Calculated properties

crystal; space group; case; theory; remark; result
Ti2 W1 Zn1; Fm-3m, no. 225; -; PET-OMat-S (machine-learned potential); without LO-TO splitting; top optical phonon 238 cm-1
Ti2VRh9; P-3m1; -; DFT (PBEsol); -; volume 13.5 Å³/atom
H1 K1 Rb2 Te1; P4/mmm, no. 123; -; PET-OMat-S (machine-learned potential); -; "shear modulus (Hill average) 9.19 GPa; Young's modulus (Hill average) 22.55 GPa; elastic constant C11 28.94 GPa; elastic constant C12 5.35 GPa; elastic constant C13 6.63 GPa; elastic constant C33 28.59 GPa"
Ca6 O1 Si2; Fm-3m, no. 225; -; TASK; -; calculated band gap 0.97 eV
Ti3TaAl2C2; P3m1; -; DFT (r2SCAN); -; energy of formation -0.80 eV/atom
B1 Ga3 N1 Sb3; Cm, no. 8; -; MACE-MPA-0 (machine-learned potential); "doubtful: it relaxed to a cell whose proportions differ from the given one's by over 8%; without LO-TO splitting"; top optical phonon 734 cm-1
Pd3Cu; I4/mmm; -; DFT (PBEsol); -; volume 13.8 Å³/atom
Ni2 Sb1 Sn1; R-3m, no. 166; cell parameters taken from Au2SnSb; MACE-MPA-0 (machine-learned potential); without LO-TO splitting; top optical phonon 222 cm-1
Hg1 Te5 Zn4; Imm2, no. 44; -; DFT (r2SCAN); -; mean electron mass 0.09 m_e
Al3 Au2 Sr1; P6/mmm, no. 191; -; AM05; -; energy of formation -0.53 eV/atom
Cu1 Mg1 Pd2; Fm-3m, no. 225; -; DFT (PBEsol); -; bulk modulus 142 GPa
Bi2CrAlO6; R3; -; BLYP; -; calculated band gap 1.54 eV